Computed values

Calculations on the barium calcium titanium oxide BaCaTi2O6 in I-42m (cell parameters taken from SrCaTi2O6) with DFT (PBEsol) yield a calculated smallest direct gap of 2.145 eV.

Calculations on the calcium hafnium ruthenium germanide CaHfRu4Ge4 in C2/m with DFT (PBE) yield a formation energy from the elements of -0.4 eV per atom.

Calculations on AgCu intermetallic in P3m1 (-0.75% biaxial strain parallel to (11-20)) with DFT (PBEsol) yield a volume per atom of 14 Å3/atom.

With DFT (PBE), we obtain for TiCrCN in P4/mmm (remark: not the ground state) a free-carrier plasma energy in the ab plane of 3.827 eV, a free-carrier plasma energy in the c direction of 5.688 eV, a ⟨ρλ⟩ (orientational average) of 9.954 10⁻¹⁶ Ω m², a ρλ perpendicular to the c-axis of 16.04 10⁻¹⁶ Ω m², a ρ0λ along c of 5.660 10⁻¹⁶ Ω m² and a VRH Poisson's ratio of 0.212.

With DFT (PBEsol), we obtain for ordered VGe0.25Sn0.75 in P2/m (remark: doubtful) a magnetic moment per atom of 0.0 μB/atom.

Calculations on Cs2F6Si in Fm-3m with DFT (PBE) yield a G_VRH of 6.16 GPa, a VRH-averaged elastic modulus E of 16.42 GPa, a second-order elastic constant C11 of 24.83 GPa, a second-order elastic constant C12 of 12.07 GPa and a second-order elastic constant C44 of 6.02 GPa.

Calculations on As2BiO10Sb in P-1 (+2% biaxial strain parallel to (100)) with PBE+D3(BJ) yield a calculated energy band gap of 0.9 eV.

With r2SCAN meta-GGA, we obtain for WPt3 intermetallic in I4/mmm (-0.75% biaxial strain parallel to (001)) a density of states within about 0.2 eV of the Fermi energy of 0.615 states/eV per atom, an average Fermi velocity of 4.819 10⁵ m/s, a strain-induced change in total energy of 1.868 meV/atom and an average in-plane stress (σxx + σyy)/2 (tensile > 0) of -2.863 GPa.